Simulation summary

DFT (PBEsol) gives Ti4Fe3Zn5 in P-6m2 a modulus of elasticity in shear of 65 GPa and a Young's modulus (Y) of 168 GPa. r2SCAN meta-GGA gives ε-cobalt monosilicide a modulus of elasticity in shear of 133 GPa and a Young's modulus (Y) of 337 GPa. r2SCAN meta-GGA gives cerium vanadate in #14 a modulus of elasticity in shear of 45 GPa and a Young's modulus (Y) of 117 GPa. r2SCAN meta-GGA predicts that AgRhTe2 in R3m has a modulus of elasticity in shear of 23 GPa and a Young's modulus (Y) of 63 GPa. r²SCAN+U gives Cu₈MnTa₁₀F₆₀ in #2 a modulus of elasticity in shear of 3 GPa and a Young's modulus (Y) of 7 GPa. r2SCAN meta-GGA predicts that Ni₃Rh₅ in #187 has a modulus of elasticity in shear of 99 GPa and a Young's modulus (Y) of 262 GPa. r2SCAN meta-GGA predicts that PtAlSi in F-43m has a modulus of elasticity in shear of 42 GPa and a Young's modulus (Y) of 117 GPa. r2SCAN meta-GGA gives Mn₂BeSi₃ in #99 a modulus of elasticity in shear of 188 GPa and a Young's modulus (Y) of 438 GPa.